Calculated properties

| compound | system | method | shortest adsorbate–surface Cl–Ta distance [Å] |
|---|---|---|---|
| ClF$_3$(ads) on clean Ta(110) | coverage 0.81 per nm², reacted: split into Cl (on Ta) and 3 × F (on Ta), 3 Cl-F bonds opened | vdW-DF2 | 2.65 |